Computed values

Task: estimate the r2SCAN result for an O atom (bonded to 1 In and 2 Ga; 2.92 Å from the defect) at an O vacancy (charge 0; the missing O was bonded to 3 In; nearest metals In at 1.8 Å, In at 1.9 Å, In at 2.3 Å, Ga at 3.2 Å and Zn at 3.6 Å) in amorphous InGaZnO4 of low density (4.75 g/cm³) (remark: such values missed their lab check; a learned potential made the glass).
Answer: nuclear quadrupole coupling constant C_Q of ¹⁷O 6.05 MHz and asymmetry parameter η of the electric field gradient tensor 0.06